DFT results

Q: What does r²SCAN give for SrHf3N4 (R-3m)?
A: The ρ is 10.99 g/cm3, the formation energy with respect to competing phases is 15 meV/atom, the cohesive energy (E_coh) is 6.76 eV/atom and the DOS at the Fermi level is 0.20 per eV per atom.

Q: What does r²SCAN give for monoclinic Li3Fe2CrO6 (100) (#12)?
A: The E_ads(H2O) on a metal or metalloid ion is -0.47 eV, the E_ads(CO) on a metal or metalloid ion is -0.22 eV and the relative energy of adsorption ΔEad(CO) − ΔEad(H2O) at a surface metal or metalloid ion is 0.25 eV.

Task: estimate the r²SCAN+rVV10 result for tetragonal HoAgTe2 (102) (#113).
Answer: surface energy σ 0.60 J/m^2

Task: estimate the the study of adsorption in HSE06 (starting from r²SCAN's structures) result for tetragonal TbNi2Zn9 (210) (#141).
Answer: HSE06 adsorption energy of OH -1.49 eV, energy of chlorine adsorption with the Heyd–Scuseria–Ernzerhof (HSE06) functional -2.23 eV and atomic chlorine adsorption energy minus OH adsorption energy with the HSE06 hybrid functional -0.732 eV

Task: estimate the r²SCAN result for orthorhombic CaPdCu (#62).
Answer: compression modulus 77 GPa

Task: estimate the r²SCAN result for tetragonal Zr4Cu3 (001) (#139).
Answer: surface energy σ 1.81 J/m^2

Q: What does r²SCAN+rVV10 give for rhombohedral UHf4C5 (10-17) (#166)?
A: The surface energy σ is 2.44 J/m^2.

Task: estimate the r²SCAN result for B2 ZrCo (211) (#221).
Answer: work function Φ 3.61 eV

Task: estimate the HSE06 result for AgMgGaSe3 (Cm).
Answer: ΔHf -0.83 eV/atom

Q: What does r²SCAN give for orthorhombic Ba2MoN3 (#64)?
A: The particle elongation (Gibbs–Wulff construction) is 1.26, the Wulff shape flatness is 1.2, the fractional area of the dominant set of symmetry-equivalent faces on the Wulff polyhedron is 37 %, the mean surface energy of the equilibrium morphology is 0.58 J/m^2, the formation energy of a 5-nanometer particle is -0.901 eV/atom and the sphericity of the Wulff shape is 0.88.

Q: What does r²SCAN+rVV10 give for monoclinic ordered Ba0.5Ca0.5Cl2 (#13)?
A: The ΔHf is -2.89 eV/atom.

Task: estimate the r²SCAN result for orthorhombic LaSi (#63).
Answer: modulus of elasticity in shear 45 GPa and Young's modulus E 110 GPa